[r²SCAN with HSE06 band edges] reidite (ZrSiO4) [I41/a], O self-interstitial (O_{i}), growth conditions giving the lowest defect formation energy: midgap formation energy = 3.85 eV
[r²SCAN with HSE06 band edges] BiGaTeO6 [P312], antisite Ga on the Bi sublattice (Ga_{Bi}), growth conditions giving the lowest defect formation energy: midgap formation energy = 2.61 eV
[HSE06] rubidium silver chloride Rb2AgCl3 [Pnma], (001) facet, top layer Rb, then Cl, from the bulk band edges: E_vac − E_CBM = 1.61 eV
[r2SCAN] intermetallic YbNi4Cd [F-43m], (100) facet, top layer 2 Ni, then Yb: workfunction = 4.22 eV
[r²SCAN with HSE06 band edges] monoclinic ZnAs2, As-site Te (Te_{As}), Wyckoff 4e, x = 0.39, y = 0.58, z = 0.72: no-phonon line energy for hole trapping by the defect in charge state 0 = 0.56 eV, lattice reorganization energy λ (h⁺ capture, initial q = 0) = 0.21 eV, mean phonon energy of the q → q + 1 hole-capture transition with q = 0 = 18 meV, lower bound on the HR factor for hole capture at charge 0 = 12.0, classical hole capture barrier from the configuration coordinate diagram (initial charge 0) = 0.14 eV, peak photon energy emitted if hole capture by the 0 charge state is radiative = 0.35 eV
[r²SCAN with HSE06 band edges] wolframite-type InVO4 [P2/c], vanadium self-interstitial (remark: further charges may be stable): number of unpaired electrons in the +5 charge state = 0.00, number of unpaired electrons in the +4 charge state = 1, number of unpaired electrons in the +3 charge state = 2, number of unpaired electrons in the +2 charge state = 3, number of unpaired electrons in the +1 charge state = 2
[r²SCAN with HSE06 band edges] Nd(IO3)3 [P21/c], Li in an interstitial position (Li_{i}), assuming phase equilibrium with the bulk decomposition products (remark: further charges may be stable): formation energy (charge +1, Fermi level at VBM) = -1.28 eV
[HSE06] rhombohedral Fe2(SO4)3, (0001) facet, top layer Fe, then 3 O, from the bulk band edges: E_vac − E_VBM = 9.15 eV
[r2SCAN] rhodium silicide Rh4Si5 [P21/m], dilute Si-site B (B_{Si}): E_sol at the solubility limit = 0.85 eV, volume change ΔV = -6.9 Å³ per solute atom
[r²SCAN+rVV10 with HSE06 band edges] gold niobium telluride Au3NbTe4 [P-43m], Nb self-interstitial (Nb_{i}): number of unpaired electrons in the +2 charge state = 1, number of unpaired electrons in the +1 charge state = 2, number of unpaired electrons in the 0 charge state = 1, number of unpaired electrons in the -1 charge state = 0.00
[HSE06] m-ZrO2, O-site Cl (Cl_{O}) (remark: the host may rearrange around Cl_O(+3)): metastable (3+/2+) charge transition level above the VBM = 0.73 eV, metastable (3+/2+) charge transition level below the CBM = 4.48 eV
[r2SCAN] cotunnite-type SrH2, (100) facet, top layer H, then H and Sr: Δz of surface H (positive away from the slab center) = -0.33 Å